Computed values

Compound & Space group & Method & Calculated minimum vertical band gap [eV] \\
\hline
Mg5S2SeTe2 & Cm & HSE & 2.905 \\